DFT results

When interstitial Si at the perfect 60° dislocation in Si (Fd-3m) (Burgers vector 1/2⟨110⟩, line along ⟨110⟩, glide plane (111), core structure: glide set, with a 5/7 ring and its core atoms paired along the line, one defect per 15.4 Å of line) is calculated with r2SCAN (remark: not checked against measurements), the (+2/+1) transition level above the bulk valence band maximum for the defect in bulk material is 0.42 eV and the (+1/0) transition level above the bulk valence band maximum for the defect in bulk material is 0.47 eV.
We ran r2SCAN on the Al vacancy at the perfect basal screw dislocation in AlN (P63mc) (Burgers vector 1/3⟨11-20⟩, line along ⟨11-20⟩, core structure: shuffle set, in the middle of a six-membered ring, one defect per 12.4 Å of line) (remark: not checked against measurements) and found that its ε(+2/+1) − E_VBM,bulk at the core is 0.52 eV, its ε(+1/0) − E_VBM,bulk at the core is 0.66 eV, its ε(0/-1) − E_VBM,bulk at the core is 1.43 eV, its ε(-1/-3) − E_VBM,bulk at the core is 2.58 eV, its (+1/0) transition level above the bulk valence band maximum for the defect in bulk material is 0.35 eV and its (0/-1) transition level above the bulk valence band maximum for the defect in bulk material is 1.50 eV.
When the As vacancy at the Ga core of the 60° perfect dislocation in GaAs (gallium arsenide) (#216) (Burgers vector 1/2⟨110⟩, line along ⟨110⟩, glide plane (111), core structure: glide set, with a 5/7 ring and a single period, one defect per 16.0 Å of line) is calculated with r2SCAN (remark: not checked against measurements), the (+1/-1) transition level above the bulk valence band maximum for the defect in bulk material is 0.57 eV and the (-1/-3) transition level above the bulk valence band maximum for the defect in bulk material is 0.81 eV.
We ran HSE06 on r²SCAN geometries on nickel interstitial at the Ga-core 90-degree Shockley partial in GaP (gallium phosphide) (#216) (Burgers vector 1/6⟨112⟩, line along ⟨110⟩, glide plane (111), core structure: glide set, with the double-period reconstruction, one defect per 15.4 Å of line) (remark: not checked against measurements; includes the potential of a charged line, which depends on the cell) and found that its ε(+2/+1) − E_VBM,bulk at the core is 0.83 eV and its ε(+1/0) − E_VBM,bulk at the core is 1.48 eV.